Calculated properties

Compound; Symmetry; Method; Result
SrNdAl₃O₇; Cmm2, no. 35; r2SCAN; "effective mass of electrons along the crystallographic b axis 0.48 mₑ; electron effective mass m_e* along the a direction 0.49 mₑ; m_e*[001] 0.53 mₑ"
CuHgPaTe₃; P2₁/m, no. 11; r2SCAN+rVV10; "effective mass of electrons along the crystallographic b axis 4.0 mₑ; m_e* (6° from a*) 26 mₑ; m_e* (6° from [001]) 41 mₑ"
Li5WBr8; Cmmm; r2SCAN+U; "electron effective mass m_e* along the a direction 6.2 mₑ; m_e*[001] 6.2 mₑ; effective mass of electrons along the crystallographic b axis 29 mₑ"
NaSr₃NbO₆; R-3c, no. 167; r2SCAN; "conduction-band effective mass parallel to the ab plane 2.0 mₑ; m_e*[001] 1.2 mₑ"
KCoTiSe₃; P2₁/m, no. 11; r2SCAN; "effective mass of electrons along the crystallographic b axis 0.51 mₑ; electron effective mass at 16° from [101] 2.1 mₑ; electron effective mass at 10° from [10−1] 8.3 mₑ"
epsilon-Fe₂O₃; -; r2SCAN+U; electron effective mass m_e* along the a direction 4.7 mₑ
Sn2SeI2; R-3m; r2SCAN+rVV10; "conduction-band effective mass parallel to the ab plane 0.24 mₑ; m_e*[001] 0.53 mₑ"
KUBr6; Cc; r2SCAN+rVV10; "m_e* (7° from a*) 3.2 mₑ; m_e* (7° from [001]) 31 mₑ"
TlRhF₅; C2/c, no. 15; r2SCAN; "electron effective mass along [101] 20 mₑ; effective mass of electrons along the crystallographic b axis 35 mₑ"
Sr₂Ag₃US₆; C2/m, no. 12; r2SCAN; "m_e* (17° from a*) 3.3 mₑ; effective mass of electrons along the crystallographic b axis 3.3 mₑ; m_e* (17° from [001]) 6.0 mₑ"
Cs₂KTl₃Cl₆; C2/m, no. 12; r2SCAN+rVV10; "effective mass of electrons along the crystallographic b axis 0.54 mₑ; m_e* (8° from [001]) 0.93 mₑ; m_e* (8° from a*) 6.4 mₑ"
C7H10Al3FNO12P3; P-1; r2SCAN+rVV10; effective mass of electrons at an angle of 6° to the crystallographic a axis 45 mₑ
RbKHgO2; I4mm; r2SCAN; "conduction-band effective mass parallel to the ab plane 0.82 mₑ; m_e*[001] 3.9 mₑ"
C18H28FeN14O2Se2; P-1; r2SCAN+rVV10; "m_e* (18° from [001]) 4.6 mₑ; electron effective mass at 20° from [1−1−1] 15 mₑ; electron effective mass at 10° from [110] 20 mₑ"
YBi₇Ti₆O₂₄; P1, no. 1; r2SCAN; "effective mass of electrons along the crystallographic b axis 0.87 mₑ; electron effective mass m_e* along the a direction 0.92 mₑ"
Sr₄FeRh₂O₉; P321, no. 150; r2SCAN+U; m_e*[001] 0.70 mₑ
Na₂MnTiF₈; Cmmm, no. 65; r2SCAN+U; m_e*[001] 12 mₑ
C22H24CuN4O4; P-1; r2SCAN+rVV10; effective mass of electrons at an angle of 3° to the crystallographic a axis 48 mₑ
Ag₂SnGeS₄; Ama2, no. 40; r2SCAN; "electron effective mass m_e* along the a direction 0.24 mₑ; effective mass of electrons along the crystallographic b axis 1.2 mₑ; m_e*[001] 2.0 mₑ"
C18H48GeSi3Sn; R3; r2SCAN+rVV10; "conduction-band effective mass parallel to the ab plane 0.86 mₑ; m_e*[001] 1.2 mₑ"
LaCeO2Br2; P4mm; r2SCAN+rVV10; "conduction-band effective mass parallel to the ab plane 3.2 mₑ; m_e*[001] 15 mₑ"
C₁₄H₁₇N₃O₄S; P-1, no. 2; r2SCAN+rVV10; effective mass of electrons along the crystallographic b axis 5.4 mₑ
AgBOF2; P21/c; r2SCAN; "effective mass of electrons along the crystallographic b axis 0.56 mₑ; electron effective mass at 10° from [10−1] 0.59 mₑ; electron effective mass at 20° from [101] 0.63 mₑ"
K₂TiSi₆O₁₅; P2₁, no. 4; r2SCAN; m_e* (9° from a*) 45 mₑ